1. OsNiNaO4 (Pmc21): r2SCAN+U D_calc 7.55 g/cm^3, total density of states (TDOS) at EF 0.207 per eV per atom
2. Sn2Cr14Ni8Be7O40 (Pm): DFT (r2SCAN) largest atom-resolved magnetic moment 2.46 Bohr magnetons, magnetization 0.24 T, ferromagnetic stabilization energy relative to the lowest competing magnetic order -47 meV per magnetic atom
3. CaZr2S3 (P63/mmc): DFT (r2SCAN) calculated energy gap 0.0 eV
4. VTe2 (P-3m1): PBEsol+DMFT at 600 K with a fixed double counting, paramagnetic calculated paramagnetic-phase band gap from dynamical mean-field theory 0.0 eV, mass renormalisation factor within DMFT 2.09, Sommerfeld parameter γ per f.u. in dynamical mean-field theory (DMFT) 19.6 mJ/(mol K²), max. local √⟨m_z²⟩ (DMFT) 2.16 Bohr magnetons, largest persistent on-site moment along one axis in the paramagnetic DMFT solution 1.11 Bohr magnetons
5. CrBaS3 (Immm), double counting: following, bands: pbesol, kelvin: 600: PBEsol+DMFT at 600 K magnetic-ion contribution to the states at the poorer edge of that gap 0.00 %
6. AlSi5B23 (P1): r2SCAN+rVV10 decomposition energy (negative if stable) 17 meV atom⁻¹
7. WZnO3 (C2/c): r2SCAN+U ΔEf -1.8 eV per atom
8. Cr2SnGe (Pmma): DFT (r2SCAN) D_calc 6.01 g/cm^3, decomposition energy (negative if stable) 88 meV atom⁻¹, E_coh 3.45 eV per atom, total density of states (TDOS) at EF 0.17 per eV per atom
9. BaSbS2F (Pnma): HSE06+D3 calculated smallest valence-to-conduction band separation at the same k-point 1.01 eV, D_calc 4.79 g/cm^3, decomposition energy (negative if stable) 43 meV atom⁻¹
10. CrIr2O7 (C2221): r2SCAN+rVV10 volume per atom 10 Å³ per atom
11. ScS2 (C2/m): r2SCAN+rVV10 net magnetization 0.0 Bohr magnetons per atom
12. GaGe (F-43m), NSP calculation: r2SCAN+rVV10 D_calc 5.14 g/cm^3, E_coh 3.36 eV per atom, total density of states (TDOS) at EF 0.545 per eV per atom
13. Ti2Pb (P63/mmc): DFT (r2SCAN) modulus of rigidity 54 GPa, elastic modulus (E) 139 GPa
14. chalcopyrite SnZnN2: DFT (PBEsol) D_calc 6.58 g/cm^3, decomposition energy (negative if stable) 6 meV atom⁻¹, total density of states (TDOS) at EF 0.00 per eV per atom
15. Tl2Ti2O7 (Fd-3m): r2SCAN+U+rVV10 K0 187 GPa
16. BeCo2B (P-6m2): DFT (r2SCAN) ΔEf 0.0 eV per atom
17. PtFeSi2 (Pmc21): DFT (r2SCAN) largest atom-resolved magnetic moment 1.29 Bohr magnetons, magnetization 0.00 T, abs((N_↑ − N_↓)/(N_↑ + N_↓)) at EF 0.00 %, ferromagnetic stabilization energy relative to the lowest competing magnetic order -19.6 meV per magnetic atom
18. GeS2 (C2/c): r2SCAN+rVV10 calculated energy gap 2.1 eV [measured: GeS2 (phase not stated): band gap 3.4 eV]
19. AlSbO4 (Cmmm): DFT (r2SCAN) ΔEf -2.3 eV per atom
20. Ti2SiN4 (Pnma): DFT (r2SCAN) net magnetization 0.0 Bohr magnetons per atom
21. AuCo4Cu5Ca2Ge4O24 (P222): DFT (r2SCAN) net magnetization 0.1 Bohr magnetons per atom
22. In2AuZr2 (I41/amd): DFT (r2SCAN) (remark: the magnetic order is undecided) largest atom-resolved magnetic moment 0.21 Bohr magnetons, magnetization 0.03 T, abs((N_↑ − N_↓)/(N_↑ + N_↓)) at EF 6 %, ferromagnetic stabilization energy relative to the lowest competing magnetic order -3 meV per magnetic atom
23. NbSnO3 (P-1): r2SCAN+rVV10 ΔEf -2.3 eV per atom
24. LiCdCo2Mn4S8 (P-42m): DFT (r2SCAN) volume per atom 21 Å³ per atom
25. Al4Fe15Ge4O32 (R3): DFT (r2SCAN) volume per atom 10 Å³ per atom
26. ZnMn6Nb2Ti3 (P-3m1): DFT (r2SCAN) volume per atom 15 Å³ per atom
27. VAu2Sb (Pmmn): r2SCAN+rVV10 D_calc 12.55 g/cm^3, decomposition energy (negative if stable) 12 meV atom⁻¹, E_coh 3.97 eV per atom, total density of states (TDOS) at EF 0.35 per eV per atom
28. InSn3Sb (R-3m), (0001) surface: r2SCAN+rVV10 surface energy per unit area 0.7 J m-2
29. Ru3Bi5 (P21/m): r2SCAN+rVV10 volume per atom 26 Å³ per atom
30. PaCaLi2F8 (I-4): r2SCAN+rVV10 (remark: the magnetic order is undecided) largest atom-resolved magnetic moment 0.82 Bohr magnetons, magnetization 0.08 T, ferromagnetic stabilization energy relative to the lowest competing magnetic order 0.0 meV per magnetic atom
31. Zn4Rh4La3 (Immm): anisotropic Eliashberg theory in r2SCAN superconducting transition temperature from anisotropic Eliashberg theory with the r2SCAN functional 1.4 K
32. ZrZn3O5 (Pc): DFT (r2SCAN) net magnetization 0.0 Bohr magnetons per atom